Calculated properties

HSE06 ΔSCF on r²SCAN geometries gives a Zn atom (with a share of the trapped electrons; neighbours O at 1.98, 2.04 and 2.05 Å; nearest metal Ga at 2.44 Å; 3.76 Å from the defect) at interstitial H (charge -1; as a hydroxyl; nearest metals Zn at 2.4 Å, In at 2.7 Å, In at 3.1 Å, Ga at 3.1 Å and Ga at 3.2 Å) in non-crystalline In–Ga–Zn oxide with [In]:[Ga]:[Zn] = 4:1:1 (remark: not checked against measurements; a learned potential made the glass; it may ionize in a larger cell; metals trap two of the electrons, and in HSE06 such forms are almost never as stable as charge +1; includes a lasting rearrangement of the glass; without the cell's charged background, about 0.2 eV higher per unit of positive charge) a core-level Zn 2p binding-energy shift (relative to its element's mean in the defect-free film) of -0.51 eV.
LAK ΔSCF on r²SCAN geometries predicts that a Zn atom (neighbours O at 1.89, 1.95 and 2.02 Å; H at 1.71 Å; nearest metal Zn at 2.86 Å; 1.71 Å from the defect) at interstitial H (charge -1; as H on metal; nearest metals Zn at 1.7 Å, Zn at 1.8 Å, Zn at 1.9 Å, Zn at 2.4 Å and Ga at 3.1 Å) in non-crystalline In–Ga–Zn oxide with [In]:[Ga]:[Zn] = 1:3:6 (remark: not checked against measurements; a learned potential made the glass; usually not the lowest form at this charge; includes a lasting rearrangement of the glass; without the cell's charged background, about 0.2 eV higher per unit of positive charge) has a core-level Zn 2p binding-energy shift (relative to its element's mean in the defect-free film) of 0.21 eV.
PBEsol ΔSCF on HSE06 geometries predicts that a Zn atom (bonded to 4 O at 1.98 to 2.22 Å; 2.5 Å from the defect's centre; 1.2 Å into the amorphous Al2O3 from the interface) at N on O's site with added H (charge +5; spin moment 1 μB; 1.1 Å into the amorphous InGaZn4O7 from the interface) in a stack of amorphous Al2O3 on amorphous InGaZn4O7 (remark: atoms' shifts narrowly missed their lab check; one small model of the interface; the mean of any spin-split line; includes a wider rearrangement of the stack; atoms move off their sites) has a core-level Zn 2p binding-energy shift (relative to the same atom without the defect) of 1.89 eV.
LAK ΔSCF on r²SCAN geometries gives a Zn atom (neighbours O at 1.92, 1.94 and 2.08 Å; H at 1.59 Å; nearest metal Zn at 2.83 Å; 1.59 Å from the defect) at interstitial H (charge -1; as H on metal; nearest metals Zn at 1.6 Å, Zn at 1.8 Å, Ga at 3.1 Å, Ga at 3.1 Å and Zn at 3.3 Å) in non-crystalline Ga-Zn oxide of metal composition Ga:Zn = 1:1 (remark: not checked against measurements; a learned potential made the glass; usually not the lowest form at this charge; without the cell's charged background, about 0.2 eV higher per unit of positive charge) a core-level Zn 2p binding-energy shift (relative to its element's mean in the defect-free film) of -0.18 eV.
r²SCAN ΔSCF predicts that a Zn atom (neighbours O at 1.90, 2.02 and 2.05 Å; H at 1.60 Å; nearest metal Zn at 2.92 Å; 1.6 Å from the defect) at interstitial H (charge -1; as H on metal; nearest metals Zn at 1.6 Å, In at 2.2 Å, Zn at 2.4 Å, In at 3.1 Å and Zn at 3.1 Å) in non-crystalline In-Zn oxide of metal composition In:Zn = 1:2 (remark: not checked against measurements; a learned potential made the glass; usually not the lowest form at this charge; without the cell's charged background, about 0.2 eV higher per unit of positive charge) has a core-level Zn 2p binding-energy shift (relative to its element's mean in the defect-free film) of -0.10 eV.
HSE06 ΔSCF on r²SCAN geometries gives a metal with a share of the trapped electrons at an O vacancy holding one H (charge -1; with two electrons trapped on metals) in amorphous In-Ga-Zn oxide (In:Ga:Zn = 1:2:1) (remark: not checked against measurements; a learned potential made the glass; without the cell's charged background, about 0.2 eV higher per unit of positive charge; some sites may ionize in a larger cell; most sites are probably less stable than at charge +1) a core-level Zn 2p binding-energy shift (relative to its element's mean in the defect-free film, mean over 7 sites where that is Zn) of -0.27 eV, a core-level Zn 2p binding-energy shift (relative to its element's mean in the defect-free film, lowest of 7 sites where that is Zn) of -0.61 eV and a core-level Zn 2p binding-energy shift (relative to its element's mean in the defect-free film, highest of 7 sites where that is Zn) of 0.05 eV.
PBEsol ΔSCF on HSE06 geometries predicts that a Zn atom (bonded to 4 O at 1.97 to 2.18 Å; 4.5 Å from the defect's centre; 0.9 Å into the amorphous InGaZnO4 from the interface) at an O vacancy with 2 N in place of 2 O beside it (charge +6; 4.0 Å into the amorphous InGaZnO4 from the interface) in a stack of atomistic model 2 of the all-amorphous SiO2-on-InGaZnO4 stack (remark: atoms' shifts narrowly missed their lab check; one small model of the interface; includes a wider rearrangement of the stack; an unsure alignment; atoms move off their sites; the defect has rebonded away from its first site; a final state kept from drawing electrons into an empty level) has a core-level Zn 2p binding-energy shift (relative to the mean line inside the amorphous InGaZnO4 without the defect) of 1.83 eV, an initial-state part of the Zn 2p shift (relative to the mean line inside the amorphous InGaZnO4 without the defect) of 1.58 eV and a final-state (screening) part of the Zn 2p shift (relative to the mean line inside the amorphous InGaZnO4 without the defect) of 0.25 eV.
r²SCAN ΔSCF gives a Zn atom (neighbours O at 1.89, 2.09 and 2.11 Å; H at 1.67 Å; nearest metal Ga at 2.70 Å; 1.67 Å from the defect) at an O vacancy holding one H (charge -1; as H on metal; the missing O was bonded to 2 Ga and 1 Zn; nearest metals Ga at 1.4 Å, Ga at 1.8 Å, Zn at 2.8 Å, Ga at 3.2 Å and Ga at 3.3 Å) in non-crystalline Ga-Zn oxide of metal composition Ga:Zn = 5:1 (remark: not checked against measurements; a learned potential made the glass; metals trap two of the electrons; without the cell's charged background, about 0.2 eV higher per unit of positive charge) a core-level Zn 2p binding-energy shift (relative to its element's mean in the defect-free film) of 0.18 eV.
r²SCAN ΔSCF predicts that the metal atom (of those within 4 Å) whose 1s level changes most at interstitial H (charge +1) in non-crystalline In–Ga–Zn oxide with [In]:[Ga]:[Zn] = 2:1:1 (remark: not checked against measurements; a learned potential made the glass; without the cell's charged background, about 0.2 eV higher per unit of positive charge; some sites aren't minima in HSE06; some sites include a lasting rearrangement of the glass) has a core-level Zn 2p binding-energy shift (relative to its element's mean in the defect-free film, mean over 7 sites where that is Zn) of 0.23 eV, a core-level Zn 2p binding-energy shift (relative to its element's mean in the defect-free film, lowest of 7 sites where that is Zn) of -0.05 eV and a core-level Zn 2p binding-energy shift (relative to its element's mean in the defect-free film, highest of 7 sites where that is Zn) of 0.67 eV.
r²SCAN ΔSCF gives a Zn atom (with a share of the trapped electrons; neighbours O at 2.06, 2.16, 2.17 and 2.26 Å; nearest metal Ga at 2.60 Å; 1.94 Å from the defect) at an O vacancy holding one H (charge -1; as H on metal; the missing O was bonded to 2 Ga and 1 Zn; nearest metals Ga at 1.4 Å, Zn at 1.9 Å, Ga at 2.3 Å, Ga at 3.0 Å and Zn at 3.4 Å) in amorphous InGaZnO4 (remark: not checked against measurements; a learned potential made the glass; it may ionize in a larger cell; metals trap two of the electrons, and in HSE06 such forms are almost never as stable as charge +1; without the cell's charged background, about 0.2 eV higher per unit of positive charge) a core-level Zn 2p binding-energy shift (relative to its element's mean in the defect-free film) of -0.45 eV.
r²SCAN ΔSCF gives a Zn atom (neighbours O at 1.95, 1.98, 1.99 and 2.09 Å; nearest metal Zn at 2.81 Å; 2.42 Å from the defect) at interstitial H (charge +1; as a hydroxyl; nearest metals Zn at 2.4 Å, Zn at 2.5 Å, Zn at 2.5 Å, Zn at 2.6 Å and Zn at 2.6 Å) in non-crystalline Ga-Zn oxide of metal composition Ga:Zn = 1:5 (remark: not checked against measurements; a learned potential made the glass; without the cell's charged background, about 0.2 eV higher per unit of positive charge) a core-level Zn 2p binding-energy shift (relative to its element's mean in the defect-free film) of 0.44 eV.